DFT results

ωB97M-V/SMD//B3LYP-D4 predicts that the aqueous cleavage of the In-O bond of InCl2(H2O)-OIn(OH)2(H2O) (a cluster model of In2O3) by acid hydrolysis with H3O⁺ (3 further explicit waters, etchant at 1 mol/L, hydrolysis) (remark: this method missed its lab check; the metal has fewer neighbors than in many solids, so may react far more easily than its film; the metal may hold too few waters; ωB97M-V's barriers on metals are below measured ones; forms with a further bridge, which can be much lower, were left out) has a Gibbs energy barrier at 25 °C (largest rise from the reactants or any minimum reached first) of 42.3 kJ/mol and a log10 of the Eyring rate per bond in s⁻¹ (25 °C, 1 mol/L of etchant) of 5.4.